{"formula": "GaS", "case": "isolated sheet, bilayer, 180° twist, S above a hollow site", "xc": "vdW-DF-cx", "electron affinity [eV]": 3.98}
{"formula": "hexagonal WMoCo6", "sg": "P-6m2", "xc": "SevenNet-0 (machine-learned potential)", "shear modulus (Hill average) [GPa]": 73.44, "Young's modulus (Hill average) [GPa]": 202.0, "elastic constant C11 [GPa]": 385.0, "elastic constant C12 [GPa]": 245.2, "elastic constant C13 [GPa]": 196.7, "elastic constant C33 [GPa]": 380.6}
{"formula": "tetragonal CoAgCu2", "sg": "I4/mmm", "xc": "EAM (force field)", "remark": "not the ground state", "elastic constant C44 [GPa]": 50.59, "highest zone-centre vibration of the computed cell [cm⁻¹]": 238.9}
{"formula": "PtSSe", "case": "sheet, two layers, turned 180°, Se over Se", "xc": "r²SCAN+rVV10", "calculated smallest direct gap [eV]": 1.380}